Simulation summary

BaRh2Ga2 (Fddd) | r²SCAN | interband ε2 at 3 eV 9.8 | interband ε2 at 5 eV 5.0
Zr6SiBi2 (P-62m) | r²SCAN | interband ε2 at 3 eV 13 | interband ε2 at 5 eV 8.5
Sc4Rh2PdGa (R-3m) | r²SCAN | interband ε2 at 3 eV 9.2 | interband ε2 at 5 eV 13
BiRhTiO6 (P312) | r²SCAN | interband ε2 at 3 eV 4.4 | interband ε2 at 5 eV 6.9
La2RhIr (P21/m) | r²SCAN | interband ε2 at 0.5 eV 40 | interband ε2 at 0.75 eV 41 | interband ε2 at 1 eV 39 | interband ε2 at 1.25 eV 38 | interband ε2 at 1.5 eV 38 | interband ε2 at 2 eV 27
Y6Sb3AsS2 (C2/m) | r2SCAN+rVV10 | interband ε2 at 3 eV 10 | interband ε2 at 5 eV 7.9
SrNiIn (Pnma) | r²SCAN | interband ε2 at 3 eV 8.2 | interband ε2 at 5 eV 3.5
SrMgAuZn2 (Imm2) | r²SCAN | interband ε2 at 0.5 eV 79 | interband ε2 at 0.75 eV 45 | interband ε2 at 1 eV 31 | interband ε2 at 1.25 eV 22 | interband ε2 at 1.5 eV 19 | interband ε2 at 2 eV 7.8
TiV2W (Fm-3m) | r²SCAN | interband ε2 at 0.5 eV 33 | interband ε2 at 0.75 eV 35 | interband ε2 at 1 eV 36 | interband ε2 at 1.25 eV 25 | interband ε2 at 1.5 eV 21 | interband ε2 at 2 eV 19
CaMgCu2Ga2 (P-3m1) | r²SCAN | interband ε2 at 0.5 eV 29 | interband ε2 at 0.75 eV 33 | interband ε2 at 1 eV 25 | interband ε2 at 1.25 eV 16 | interband ε2 at 1.5 eV 15 | interband ε2 at 2 eV 15
SrNiCu2Ga4 (R-3m) | r²SCAN | interband ε2 at 3 eV 12 | interband ε2 at 5 eV 8.3
Ag5ZnSb (P4/mmm) | r²SCAN | interband ε2 at 3 eV 6.0 | interband ε2 at 5 eV 4.4
La2PtZn5 (Cmcm) | r²SCAN | interband ε2 at 0.5 eV 102 | interband ε2 at 0.75 eV 76 | interband ε2 at 1 eV 57 | interband ε2 at 1.25 eV 40 | interband ε2 at 1.5 eV 28 | interband ε2 at 2 eV 15
TiTa3Mo (Cm) | r²SCAN | interband ε2 at 3 eV 17 | interband ε2 at 5 eV 18
Sr2Pt4Sn3Sb (P-4m2) | r²SCAN | interband ε2 at 3 eV 5.8 | interband ε2 at 5 eV 7.0
EuTc2O8 (P-3m1) | r2SCAN+rVV10 | interband ε2 at 0.5 eV 11 | interband ε2 at 0.75 eV 8.6 | interband ε2 at 1 eV 3.3 | interband ε2 at 1.25 eV 0.87 | interband ε2 at 1.5 eV 0.00 | interband ε2 at 2 eV 0.12